{"formula": "Ti2W", "sg": "P-3m1", "xc": "r2SCAN meta-GGA", "density of states within about 0.4 eV of the Fermi level [states/eV per atom]": 1.328}
{"formula": "Hf₃ZrCN₃", "sg": "Pm3̄m", "case": "neutral V_C, calculated in a cell of 32 atoms", "xc": "r2SCAN meta-GGA", "density of states within about 0.4 eV of the Fermi level [states/eV per atom]": 0.317}
{"formula": "Ru4Al3B2", "sg": "P4/mmm", "xc": "HSE06 hybrid DFT", "density of states within about 0.4 eV of the Fermi level [states/eV per atom]": 0.167}
{"formula": "Sc₃Pd₂Ni", "sg": "P4/mmm", "case": "Au_Pd, substitution level 1/8", "xc": "HSE06 hybrid DFT", "density of states within about 0.4 eV of the Fermi level [states/eV per atom]": 0.518}
{"formula": "MgTi₂C", "sg": "R3m", "xc": "BEEF-vdW", "density of states within about 0.4 eV of the Fermi level [states/eV per atom]": 0.772}
{"formula": "La₈AgGa₂", "sg": "P1̄", "case": "neutral V_La (8-fold site), calculated in a cell of 33 atoms", "xc": "DFT (PBEsol)", "density of states within about 0.4 eV of the Fermi level [states/eV per atom]": 1.203}
{"formula": "YAuBi₂", "sg": "C2/m", "case": "neutral V_Au, calculated in a cell of 32 atoms", "xc": "HSEsol", "density of states within about 0.4 eV of the Fermi level [states/eV per atom]": 0.368}
{"formula": "TiNi2Si2", "sg": "I4/mmm", "case": "neutral C interstitial, 25-atom cell", "xc": "DFT (PBEsol)", "density of states within about 0.4 eV of the Fermi level [states/eV per atom]": 0.590}
{"formula": "CrMn₃S₆", "sg": "R3̄", "xc": "OFR2", "density of states within about 0.4 eV of the Fermi level [states/eV per atom]": 0.569, "spin polarisation near the Fermi level [%]": -14.23, "largest spin moment on one atom [μB]": 2.508}
{"formula": "Pt₇Cu", "sg": "Fm3̄m", "case": "Zr_Cu, substitution level 1/4", "xc": "r2SCAN meta-GGA", "remark": "doubtful", "density of states within about 0.4 eV of the Fermi level [states/eV per atom]": 1.035}
{"formula": "TiPtCuAl", "sg": "F4̄3m", "case": "neutral Al_Pt, calculated in a cell of 32 atoms", "xc": "rev-vdW-DF2", "density of states within about 0.4 eV of the Fermi level [states/eV per atom]": 0.446}
{"formula": "MnAu₇In₂Sb₂", "sg": "I4/mmm", "case": "neutral Sb_In, calculated in a cell of 24 atoms", "xc": "TM", "remark": "not the ground state", "density of states within about 0.4 eV of the Fermi level [states/eV per atom]": 0.428, "spin polarisation near the Fermi level [%]": -12.28, "net spin moment of the cell [μB]": 9.04, "largest spin moment on one atom [μB]": 4.156}
{"formula": "Fe₁₀CoPd", "sg": "C2/m", "xc": "DFT-LDA", "density of states within about 0.4 eV of the Fermi level [states/eV per atom]": 0.968, "spin polarisation near the Fermi level [%]": -13.27, "largest spin moment on one atom [μB]": 2.642}
{"formula": "Sr₂AgCu₃As₄", "sg": "P4̄m2", "case": "neutral V_As (site 2 of 3), calculated in a cell of 30 atoms", "xc": "r2SCAN meta-GGA", "density of states within about 0.4 eV of the Fermi level [states/eV per atom]": 0.329}
{"formula": "SrPd₄Ag", "sg": "F4̄3m", "case": "neutral V_Ag, calculated in a cell of 24 atoms", "xc": "HSEsol", "density of states within about 0.4 eV of the Fermi level [states/eV per atom]": 0.488}
{"formula": "Zr3Ir2RhAl3", "sg": "P31m", "case": "neutral C interstitial, 27-atom cell", "xc": "DFT-LDA", "density of states within about 0.4 eV of the Fermi level [states/eV per atom]": 0.555}
{"formula": "RuSn2", "sg": "I4/mcm", "xc": "r²SCAN+rVV10", "density of states within about 0.4 eV of the Fermi level [states/eV per atom]": 0.611}
{"formula": "ScPdAuCu", "sg": "I-4m2", "xc": "HSE06 hybrid DFT", "density of states within about 0.4 eV of the Fermi level [states/eV per atom]": 0.315}
{"formula": "NbMnIrAl", "sg": "F4̄3m", "case": "Ga_Al, doped with 12.5% gallium", "xc": "M11-L", "remark": "doubtful: the average over energy may be far from the value at the Fermi level itself, and can even change the other way", "density of states within about 0.4 eV of the Fermi level [states/eV per atom]": 0.103}
{"formula": "Au₃Sb₂", "sg": "P2₁/c", "case": "neutral Sbᵢ, calculated in a cell of 30 atoms", "xc": "r2SCAN meta-GGA", "remark": "doubtful: the cell, or its vacuum, may be too small for this result", "density of states within about 0.4 eV of the Fermi level [states/eV per atom]": 0.388}
{"formula": "Cu₂NiAsS₄", "sg": "I4̄2m", "case": "Zn_Cu, substitution level 1/8", "xc": "r²SCAN+rVV10", "density of states within about 0.4 eV of the Fermi level [states/eV per atom]": 0.499}
{"formula": "cubic TiAl₃", "case": "Bi_Ti, substitution level 1/8", "xc": "DFT (PBEsol)", "density of states within about 0.4 eV of the Fermi level [states/eV per atom]": 0.583}
{"formula": "Pt₃Ag₂", "sg": "P1", "case": "Li_Ag (site 3 of 4), substitution level 1/12", "xc": "HSE12", "density of states within about 0.4 eV of the Fermi level [states/eV per atom]": 0.476}
{"formula": "SnSb₃", "sg": "R3̄m", "xc": "DFT (PBEsol)", "density of states within about 0.4 eV of the Fermi level [states/eV per atom]": 0.396}
{"formula": "CaPbCu2As2F2", "sg": "Imma", "xc": "HSE06 hybrid DFT", "density of states within about 0.4 eV of the Fermi level [states/eV per atom]": 0.300, "energy of mixing from CaCuAsF and PbCuAsF in the P4/nmm structure [meV/atom]": -3.579}
{"formula": "Ba₂CaAu", "sg": "P4/mmm", "xc": "HISS", "density of states within about 0.4 eV of the Fermi level [states/eV per atom]": 0.852}
{"formula": "NbMoSe₄", "sg": "C2/m", "xc": "r2SCAN meta-GGA", "density of states within about 0.4 eV of the Fermi level [states/eV per atom]": 0.513}
{"formula": "LaYAl₂", "sg": "I4/mmm", "xc": "MGGAC", "density of states within about 0.4 eV of the Fermi level [states/eV per atom]": 0.319}
{"formula": "Nb₂B₃", "sg": "C2/c", "case": "Ta_Nb (12-fold site), substitution level 1/20", "xc": "r²SCAN+SOC", "density of states within about 0.4 eV of the Fermi level [states/eV per atom]": 0.274}
{"formula": "PdNiGe", "sg": "P4/nmm", "case": "Al substituting for Pd, 1 in 8", "xc": "DFT (PBEsol)", "density of states within about 0.4 eV of the Fermi level [states/eV per atom]": 0.390}
{"formula": "Ba2MoO4", "sg": "I4/mmm", "case": "neutral Mo vacancy, 35-atom cell", "xc": "BLYP", "density of states within about 0.4 eV of the Fermi level [states/eV per atom]": 0.320}
{"formula": "Ti₄Ni₇Ge₆", "sg": "Im3̄m", "case": "Zn_Ni (6-fold site), substitution level 1/14", "xc": "DFT (PBEsol)", "density of states within about 0.4 eV of the Fermi level [states/eV per atom]": 0.868}